Computed values

C15b MgYNi<sub>4</sub>, V<sub>Mg</sub>[0] defect, 24-atom cell, from the pure elements
functional: rVV10
formation energy: 1.3 eV

Sr2YAgSe4 [P2/m], neutral Y vacancy, 32-atom cell, from the pure elements
functional: r²SCAN
formation energy: 7.9 eV

TaSn3S8 [P2/m], neutral Cu interstitial, 24-atom cell, from the pure elements
functional: rVV10
formation energy: -0.3 eV

ZnInF<sub>5</sub> [C2/c], In<sub>Zn</sub>[0] defect, 28-atom cell, from the pure elements
functional: HSE06
remark: doubtful: it includes the strain energy of another functional's geometry
formation energy: 1.9 eV